Simulation summary

Crystal & Space group & System & measured & Theory & Remark & Result \\
\hline
YbMg2SbBi & P3m1 & - & - & PBE & doubtful; 4f levels left out & calculated gap between filled and empty levels 0.643 eV \\
InGaAlP3 & Cm & neutral phosphorus monovacancy (next to 1 Al, 1 Ga and 2 In), (100) biaxial strain ε = +1.6% (indexed on the ordered crystal's axes), 36 atoms per cell & - & PBEsol & - & mean outward shift of the defect site's first shell of neighbours -0.191 Å; largest shift of a host atom 0.418 Å \\
ilmenite-type LiAsO3 & R-3 & (11-20) surface, 4.8 Å film & - & LDA & - & mean distance to the nearest neighbour 1.759 Å; distance between the film's outermost nuclei 4.998 Å; shortest distance between two atoms 1.655 Å \\
(110) Mg4ZnO5 surface & I4/mmm & t_film = 8.5 Å & - & rigid-ion Morse (force field) & - & surface energy 1.08 J/m2 \\
Cs2AgAlCl6 & Fm-3m & neutral silver-on-aluminum antisite defect, 40 atoms/cell & - & r2SCAN & - & calculated widest gap near the Fermi level 2.296 eV; calculated gap between filled and empty levels 0.000 eV \\
L12 Pt3Zn & - & neutral zinc-on-platinum antisite defect, 32-atom simulation cell, Pt-rich chemical potentials & - & PBEsol & - & defect formation energy 0.75 eV \\
Sr2PtAgAs2 & P-6m2 & - & - & PET-OMat-S (machine-learned potential) & - & bulk modulus 59 GPa \\
CdCl2-type NiCl2 & R-3m & sheet, 2 layers & - & LDA & - & ionization energy 6.28 eV \\
(11-20) InAlSb2 surface & P3m1 & t_film = 4.5 Å & - & r2SCAN & - & electron affinity 3.71 eV \\
MoPAs & Cmc21 & - & - & PBE & - & volume 16.0 Å³/atom \\
(110) zinc blende magnesium selenide surface & - & t_film = 10.5 Å & - & HSE06@PBE & - & electron affinity 3.19 eV \\
Th3In5 & Cmcm & mercury on the indium site (site 2 of 3), substitution level 1/20 & - & PBEsol & - & substitution energy 0.02 eV \\
AgCu2Sn & Pmn2_1 & - & - & revPBE & - & density of states within about 0.2 eV of the Fermi level 0.278 states/eV per atom \\
(001) B27 titanium monosilicide surface & - & t_film = 9.9 Å & - & BLYP & doubtful: it includes the strain energy of another functional's geometry & surface energy 1.91 J/m2 \\
NaAgSc2Te2Se2 & P4/mmm & - & - & PBEsol & - & volume 23.1 Å³/atom \\
NaAgO & F-43m & (110) surface, 6.0 Å film & - & PBE & - & electron affinity 3.51 eV \\
CsOs2O6 & I4_1/amd & nitrogen on the oxygen site, substitution level 1/24 & - & PBE+rVV10L & - & density of states within about 0.4 eV of the Fermi level 0.541 states/eV per atom \\
In2Ga5P5As2 & R3m & - & - & PET-OMat-S (machine-learned potential) & - & energy of formation -0.32 eV/atom \\
W3MoS8 & Pmm2 & neutral S-on-W antisite (site 1 of 3), 24-atom cell, from the pure elements & - & PET-OMat-S (machine-learned potential) & doubtful: it includes the strain energy of another functional's geometry & defect formation energy 5.86 eV \\
(001) baddeleyite-type titania surface & P2_1/c & t_film = 9.9 Å & TiO2 (rutile, P42/mnm): mean surface energy 2.2 J/m² (surface enthalpy) & PBEsol & doubtful: the reference from which the result counts may be unsound & surface energy 0.94 J/m2 \\
Si5Ge3 & P-43m & - & - & PBE & - & volume 21.7 Å³/atom \\
K2AgBi & Cmcm & germanium on the bismuth site, dopant: Ge, 25% & - & r2SCAN & - & net spin moment of the cell 1 μB; largest spin moment on one atom 0.134 μB \\
In2ScSbSe3Te3 & Imm2 & - & - & PET-OMat-S (machine-learned potential) & - & volume 29.4 Å³/atom \\
InAl6P5As2 & Imm2 & - & - & PBEsol & - & energy of formation -0.48 eV/atom \\
YInSc8Ga2N12 & C2/m & - & - & r²SCAN+D3(BJ)-ATM+SOC & doubtful: it includes the strain energy of another functional's geometry & energy of mixing from YSc4GaN6 and InSc4GaN6 in the Cmmm structure -7.475 meV/atom \\
HfCoNiSi2 & I-4m2 & neutral Hf vacancy, 25-atom cell, from the pure elements & - & PET-OMat-S (machine-learned potential) & - & defect formation energy 3.64 eV \\
HfSSe & P2/m & - & - & HSE06@PBE & - & calculated smallest direct gap 1.466 eV \\
(11-20) Al4PAsSb2 surface & R3m & t_film = 10.5 Å & - & PBE & - & ionization energy 4.98 eV \\
W2SeTe3 & C2/m & two-dimensional crystal, 2L & - & HSE06@PBE & - & ionization energy 4.94 eV \\
Ga2AlSb3 & Cm & neutral antimony monovacancy (next to 1 Al and 3 Ga), relative to the pure elements, supercell of 30 atoms & - & r2SCAN & doubtful & defect formation energy 3.48 eV \\
SiGe & Pmma & (100) surface, 5.9 Å film, hydrogen-capped & - & vdW-DF-cx & - & ionization energy 4.79 eV \\
gallium(II) selenide & C2/m & two-dimensional crystal, 3L & bulk GaSe (hexagonal layered): smallest direct gap 2.2 eV & LDA & - & calculated smallest direct gap 1.577 eV \\